Compound & Symmetry & System & Method & Result \\
\hline
ordered Mg2In2.5Ga0.5 & P-1 & neutral In_{Mg} (next to 1 Ga, 8 In and 3 Mg), 30-atom host supercell & r2SCAN meta-GGA & average DOS within approximately ±0.4 eV of the Fermi level 0.367 states/eV per atom \\
ordered In0.6Ga0.4As0.6Sb0.4 & F222 & Ge_{Ga}, 1/6 substitution & HSE06 hybrid DFT & computed gap between the highest occupied and lowest unoccupied levels 0.000 eV \\